Calculated properties

Within ωB97M-V/SMD//B3LYP-D4, the first transition state in the aqueous cleavage of the Si-Si bond of SiH2(OH)-SiH2CH3 (a cluster model of carbon-doped silicon) by HF2⁻ (3 further explicit waters, etchant at 1 mol/L, associative path; at this point: Si-F forms) is found to have a Si–Si(leaving group) Wiberg bond index of 0.96, an IAO partial charge of the central Si of 0.85 e, an IAO partial charge of the leaving silicon atom of 0.60 e and a WBI of the forming Si–F bond of 0.11.
Within LDA, wurtzite ZnO with Mg on 33.3% of the cation sites ((0001) film at +3% biaxial strain, one quasi-random Zn32Mg16O48 cell, single domain) (remark: the same calculation in r2SCAN+rVV10 missed its lab check) is found to have a substrate-clamped piezoelectric constant d33,f in the out-of-plane direction of 17.73 pm/V.